Calculated properties

| formula | symmetry | case | theory | remark | result |
|---|---|---|---|---|---|
| V2PtNi8 | C2/m, monoclinic | (100) face, slab thickness = 12.4 Å | PBEsol | - | density of states within about 0.2 eV of the Fermi level 1.184 states/eV per atom |
| ThCuPO | P4/nmm | - | HSE12s+SOC | - | density of states within about 0.2 eV of the Fermi level 0.019 states/eV per atom |
| ZrRuRhGa | F-43m, cubic | (110) face, slab thickness = 4.4 Å | r2SCAN+SOC | - | density of states within about 0.2 eV of the Fermi level 0.584 states/eV per atom |
| Co2AlSi2 | P-3m1, trigonal | (10-10) face, slab thickness = 10.1 Å | v2-sregTM | - | density of states within about 0.2 eV of the Fermi level 0.510 states/eV per atom |
| AgAl | Fd-3m, cubic | (001) face, slab thickness = 4.0 Å | r2SCAN | doubtful: the k-mesh, or the interpolation on it, may be too coarse | density of states within about 0.2 eV of the Fermi level 0.409 states/eV per atom |
| SrAg2Bi2 | P4/nmm, tetragonal | - | r2SCAN | - | density of states within about 0.2 eV of the Fermi level 0.261 states/eV per atom |
| Mg6Ga2N | Fm-3m, cubic | (111) face, slab thickness = 9.9 Å | PBEsol | - | density of states within about 0.2 eV of the Fermi level 0.491 states/eV per atom |
| UCuSb2 | P4/nmm, tetragonal | - | HSE06 | - | density of states within about 0.2 eV of the Fermi level 0.369 states/eV per atom; spin polarisation near the Fermi level 51.52 %; largest spin moment on one atom 2.216 μB |